Calculated properties

* protolytic elimination of HF from MoF₆ + CH₃SH to form Mo(CH₃S)F₅ in the gas phase: ωB97X-D3(BJ) reaction entropy ΔS_r (298 K, 1 bar) -7.2 J/(mol K), zero-point energy correction to the reaction enthalpy 0.6 kJ mol⁻¹
* reaction Al(CH₃)₃(g) + Si₂Cl₆(g) → Al(SiCl₃)(CH₃)₂(g) + SiCl₃CH₃(g): ωB97X-D3(BJ) reaction entropy ΔS_r (298 K, 1 bar) 15.9 J/(mol K), zero-point energy correction to the reaction enthalpy 4.5 kJ mol⁻¹
* reaction SiH₂I₂(g) + SiHCl₃(g) → SiH₂ISiCl₃(g) + HI(g): ωB97X-D3(BJ) reaction entropy ΔS_r (298 K, 1 bar) -11.2 J/(mol K), zero-point energy correction to the reaction enthalpy -9.0 kJ mol⁻¹
* protolytic elimination of HCl from Ru(OH)Cl₃ + H₂O to form Ru(OH)₂Cl₂ in the gas phase: ωB97X-D3(BJ) reaction entropy ΔS_r (298 K, 1 bar) -16.1 J/(mol K), zero-point energy correction to the reaction enthalpy -1.7 kJ mol⁻¹
* ligand-exchange reaction (cod)Pt(CH₃)₂ + SiH₂Cl₂ → (cod)PtH(CH₃) + SiHCl₂CH₃ in the gas phase, cod: 1,5-cyclooctadiene: ωB97X-D3(BJ) reaction entropy ΔS_r (298 K, 1 bar) 16.8 J/(mol K), zero-point energy correction to the reaction enthalpy -0.1 kJ mol⁻¹
* gas-phase ligand-exchange reaction RuCl₄ + AlI₃ → RuCl₃I + AlClI₂: ωB97X-D3(BJ) (remark: a ground state's spin is unsure) reaction entropy ΔS_r (298 K, 1 bar) 19.0 J/(mol K), zero-point energy correction to the reaction enthalpy 0.3 kJ mol⁻¹
* gas-phase reaction AlCp3 → AlCp2 + Cp: PBE0-D3(BJ) (remark: not checked against measurements) ΔrS(298 K, 1 bar) 208 J/(mol K)
* gas-phase reaction of AlCl₃ with CH₃C(O)OH to form Al(CH₃C(O)O)Cl₂ by proton transfer and HCl elimination: ωB97X-D3(BJ) reaction entropy ΔS_r (298 K, 1 bar) -30.2 J/(mol K), zero-point energy correction to the reaction enthalpy -10.3 kJ mol⁻¹